DFT results

Compound  Symmetry  Case  Theory  Remark  Result
rutile titanium dioxide  -  substitutional gallium impurity at the titanium site paired with a substitutional gallium impurity at the titanium site (Ga_Ti–Ga_Ti), charge -1, spin 1/2, about C2 symmetry, nucleus: Ti with 6 O at 1.82 to 2.16 Å, 2.16 Å from the atom with the most spin  HSE06  this charge is never the stable one  isotropic part of the ⁴⁷Ti hyperfine tensor 2.57 MHz; ⁴⁷Ti anisotropic hyperfine coupling b (A∥ = a + 2b) -0.15 MHz; e²qQ/h of ⁴⁷Ti -14.3 MHz; electric field gradient asymmetry parameter 0.21; N↑ − N↓ in the atom's Voronoi cell -0.018 electrons; s-orbital spin population in the atom's PAW sphere -0.001 electrons
beta-gallium oxide  C2/m, no. 12  substitutional calcium impurity at the gallium site paired with a substitutional titanium impurity at the gallium site (Ca_Ga–Ti_Ga), charge +1, spin 1/2, on the Ga site with 6 O at a mean 2.00 Å and the Ga site with 6 O at a mean 2.00 Å, about C1 symmetry, nucleus: Ti with 6 O at 1.81 to 2.11 Å, part of the defect, 5.12 Å from the atom with the most spin  HSE06  transition-metal guests' couplings missed their lab check  isotropic part of the ⁴⁷Ti hyperfine tensor 0.01 MHz; ⁴⁷Ti anisotropic hyperfine coupling b (A∥ = a + 2b) -0.03 MHz